Crystal, Space group, Theory, Result
HfSiTe, P4/nmm, PBEsol, computed energy band gap 0.0 eV
Ge₅C₃, I4̄2m, GFN1-xTB (tight binding), transverse sound velocity vt of the polycrystalline aggregate 3.647 km s⁻¹; Debye temperature from elastic constants 487.3 K